{"compound": "ordered Fe2In0.5Ga0.5", "space_group": "P-3m1", "system": "m/n superlattice, m = 2, n = 2", "method": "LDA", "calculated electronic band gap [eV]": 0.00}
{"compound": "TiPt2Se6", "space_group": "R-3", "method": "MS-B86bl", "calculated electronic band gap [eV]": 0.70}
{"compound": "ordered ZrSi0.5Ge0.5", "space_group": "Pmc2_1", "system": "m/n superlattice, m = 1, n = 1", "method": "r2SCAN", "E_f [eV per atom]": -0.92}
{"compound": "dizirconium silicide", "space_group": "P4/nmm", "method": "WC", "calculated electronic band gap [eV]": 0.00, "experimental value": "Zr2Si (tetragonal, I4/mcm): band gap 0 eV (metallic, no gap)"}